Calculated properties

With hybrid DFT (HSE06), we obtain for Ga substituting for Sn (next to 2 Si and 2 Sn) in Sn2GeSi11 (space group P1) (1 in 4) (remark: doubtful: it includes the strain energy of another functional's geometry) a substitutional energy of -0.69 eV.
With vdW-DF, we obtain for the (11-20) face of hexagonal Ni2SnSb (space group P-6m2) (5.9 Å film) (remark: doubtful: it includes the strain energy of another functional's geometry) an E_surf of 1.10 J m⁻².
Calculations on a neutral Na-site vacancy (V_Na) (site 2 of 2) in rhombohedral Na2LaTlI6 (space group R3) (30-atom cell, from the pure elements) with DFT-PBEsol yield an energy of formation of 3.17 eV.
With hybrid DFT (HSE06), we obtain for As substituting for S (5-fold site) in CsPS3 (space group Immm) (1 in 18) a length of lattice vector a of 7.322 Å, a unit-cell parameter b of 9.524 Å, a c-axis length of 9.665 Å, an average distance from the dopant site to its nearest neighbor of 2.192 Å and a change in cell volume per atom of 1.300 %.
Calculations on a S dopant on a Te site (S_Te) (site 1 of 3) in a sheet of Ta2Te3 (1 in 18) with MACE-MPA-0 (machine-learned potential) yield a substitutional energy of -0.87 eV.
Calculations on a neutral Ag-site vacancy (V_Ag) (site 2 of 2) in tetragonal Ag2MnAlS4 (space group I-4) (32-atom cell) with r²SCAN+rVV10 (remark: doubtful: the average over energy may be far from the value at the Fermi level itself, and can even change the other way) yield an electronic density of states near the Fermi level (within about 0.4 eV) of 0.366 states/eV per atom.
With HSEsol, we obtain for Ti2Se3 (space group R-3c) (remark: doubtful) a computed E_g of 0.52 eV.
With hybrid DFT (HSE06), we obtain for a Sb dopant on a S site (Sb_S) in stannite-type Cu2ZnSiS4 (1 in 16) a computed E_gap (HOMO-LUMO) of 0.000 eV.
Calculations on Ba2Pb2HfZr3O12 (space group P-4m2) with DFT-PBEsol yield an electron band mass of 0.36 m_e.
With WC, we obtain for the (11-20) face of rhombohedral AuSn2Bi (space group R3m) (4.3 Å film) (remark: doubtful) an electronic density of states near the Fermi level (within about 0.2 eV) of 0.658 states/eV per atom.
Calculations on a La dopant on a Sc site (La_Sc) (8-fold site) in rhombohedral Sc4AgZnGa2 (space group R-3m) (1 in 16) with DFT-PBEsol yield an electronic density of states near the Fermi level (within about 0.4 eV) of 0.756 states/eV per atom.
Calculations on the (10-10) surface of Zn2Al7 (space group P-31m) (8.5 Å film) with hybrid DFT (HSE06) yield an electronic density of states near the Fermi level (within about 0.2 eV) of 0.274 states/eV per atom.
With HSE06+D3(BJ), we obtain for the neutral Br self-interstitial (Br_i) in monoclinic Al2Te2ClBr (space group Cm) (36-atom cell, from the pure elements) (remark: doubtful: it includes the strain energy of another functional's geometry) an energy of formation of 0.42 eV.
With DFT-PBEsol, we obtain for monoclinic BaPbHgO2Br2 (space group Cm) a lowest ω_opt(Γ) (< 0 if imaginary) of 49.03 cm⁻¹.
With DFT-PBEsol, we obtain for monoclinic LaCaAu2Ga2 (space group C2/m) a c-axis length of 7.253 Å, a density ρ of 9.063 g cm⁻³, an average nearest-neighbor distance ⟨d_NN⟩ of 2.819 Å and a La–neighbour distance averaged over the 14 closest atoms of 3.306 Å.
Calculations on the (001) face of cubic CeO (space group Fm-3m) (12.3 Å film) with hybrid DFT (HSE06) yield a computed E_g of 0.00 eV.
With HISS, we obtain for a (001) film of YFe4Sn6 (about 9 Å thick (on the ordered crystal's own axes), with Pb for the outermost Sn) a net magnetic moment μ of 0.89 μ_B/atom.
Calculations on a neutral Ag-on-Ca antisite defect (Ag_Ca) in rhombohedral CaMg2LaAg4 (space group R-3m) (32-atom cell) with hybrid DFT (HSE06) yield an electronic density of states near the Fermi level (within about 0.4 eV) of 0.457 states/eV per atom.
Calculations on a neutral Ni-on-Pt antisite defect (Ni_Pt) in tetragonal HfPtNiZn (space group I-4m2) (32-atom cell, from the pure elements) with rVV10 (remark: doubtful: it includes the strain energy of another functional's geometry) yield an energy of formation of 0.85 eV.
With PET-MAD-S 1.6 (machine-learned potential), we obtain for a neutral interstitial Li atom (Li_i) in orthorhombic TaW2SnS8 (space group Imm2) (24-atom cell, from the pure elements) (remark: doubtful: it includes the strain energy of another functional's geometry) an energy of formation of -1.95 eV.
Calculations on the (10-10) face of hexagonal YbZnSn (space group P63mc) (15.9 Å film) with DFT-PBEsol yield a work function of 4.51 eV.
With DFT-PBEsol, we obtain for trigonal TaW2N3 (space group P3m1) a length of lattice vector a of 2.968 Å and a c-axis length of 18.80 Å.
With DFT (r2SCAN), we obtain for the (001) face of monoclinic Cs2PaF7 (space group C2/c) (10.4 Å film) a CBM depth below vacuum of 3.60 eV.
Calculations on a neutral N vacancy in InGaNAs (space group Pmm2) (32-atom cell, from the pure elements) with DFT (LDA) (remark: doubtful: it includes the strain energy of another functional's geometry) yield an energy of formation of 0.51 eV.
Calculations on the (100) surface of Sr5SSe4 (space group I4/mmm) (8.7 Å film) with hybrid DFT (HSE06) yield an E_surf of 0.75 J m⁻².
With DFT-PBEsol, we obtain for the (11-20) surface of Mg2Zn3STe4 (space group R3m) (4.3 Å film) a CBM depth below vacuum of 3.01 eV.
Calculations on a neutral O-site vacancy (V_O) (site 2 of 8) in monoclinic MgCd2Zn5O8 (space group Pm) (32-atom cell, from the pure elements) with DFT (LDA) (remark: doubtful: it includes the strain energy of another functional's geometry) yield an energy of formation of 4.50 eV.
Calculations on the (110) face of L21 TiPd2In (6.7 Å film) with DFT-PBEsol yield an electronic density of states near the Fermi level (within about 0.2 eV) of 0.865 states/eV per atom.
Calculations on the (11-20) face of rhombohedral CoPt2Cu (space group R3m) (4.0 Å film) with DFT-PBEsol yield an E_surf of 2.32 J m⁻².
With hybrid DFT (HSE06), we obtain for YScCu (space group I4mm) a computed E_g of 0.00 eV.
With DFT (r2SCAN), we obtain for a Ge dopant on a Bi site (Ge_Bi) in triclinic Zn2BiVO6 (space group P-1) (1 in 4) a total magnetization of the cell of 1 μ_B and a largest single-site spin moment (m_max) of 0.165 μ_B.
Calculations on the (0001) face of hexagonal Ba3AlN3 (space group P63/m) (11.1 Å film) with HISS yield a computed E_g of 1.68 eV.